{"compound": "cubic Ni", "space_group": "Fm-3m, No. 225", "system": "Ag solute atom at the (111) surface, unreconstructed, with the B step (close-packed, with a triangular microfacet), on the vicinal (332) surface with terraces 11.3 Å wide, one Ag per 7.3 Å of step", "method": "r²SCAN+rVV10 on rescaled PBEsol geometries", "remark": "not checked against measurements", "binding energy to the step (from its best terrace site to its best step site, positive if it gathers at steps) [eV]": 0.41, "change in the step energy per length (on moving the Ag from the terrace to the step) [meV/Å]": -56, "log10 of the ratio of its best step site's occupancy to its best terrace site's (dilute Boltzmann estimate at 25 °C)": 7.0, "log10 of the ratio of its best step site's occupancy to its best terrace site's (dilute Boltzmann estimate at 200 °C)": 4.4, "log10 of the ratio of its best step site's occupancy to its best terrace site's (dilute Boltzmann estimate at 400 °C)": 3.1}
{"compound": "cubic Cu", "space_group": "Fm-3m, No. 225", "system": "atomic selenium adsorbed on the (111) surface, unreconstructed, with the A step (close-packed, with a square microfacet), on the vicinal (557) surface with terraces 12.4 Å wide, one Se per 7.6 Å of step", "method": "PBEsol", "remark": "not checked against measurements", "binding energy to the step (from its best terrace site to its best step site, positive if it gathers at steps) [eV]": 0.54, "change in the step energy per length (on moving the Se from the terrace to the step) [meV/Å]": -72, "log10 of the ratio of its best step site's occupancy to its best terrace site's (dilute Boltzmann estimate at 25 °C)": 9.2, "log10 of the ratio of its best step site's occupancy to its best terrace site's (dilute Boltzmann estimate at 200 °C)": 5.8, "log10 of the ratio of its best step site's occupancy to its best terrace site's (dilute Boltzmann estimate at 400 °C)": 4.1}
{"compound": "hexagonal Ru", "space_group": "P63/mmc, No. 194", "system": "atomic nitrogen adsorbed on the (0001) surface, unreconstructed, with the B step (close-packed, with a triangular microfacet), on the vicinal (01-19) surface with terraces 10.5 Å wide on average, between A and B steps in turn, one N per 8.1 Å of step", "method": "PBEsol", "remark": "not checked against measurements", "binding energy to the step (from its best terrace site to its best step site, positive if it gathers at steps) [eV]": -0.31, "change in the step energy per length (on moving the N from the terrace to the step) [meV/Å]": 38, "log10 of the ratio of its best step site's occupancy to its best terrace site's (dilute Boltzmann estimate at 25 °C)": -5.2, "log10 of the ratio of its best step site's occupancy to its best terrace site's (dilute Boltzmann estimate at 200 °C)": -3.3, "log10 of the ratio of its best step site's occupancy to its best terrace site's (dilute Boltzmann estimate at 400 °C)": -2.3}